{"formula": "Y4ZrTa3As4", "sg": "C2/m", "xc": "LAK", "remark": "doubtful: it includes the strain energy of another functional's geometry", "energy of mixing from YZrAs and YTaAs in the I4/mmm structure [meV/atom]": 6.824}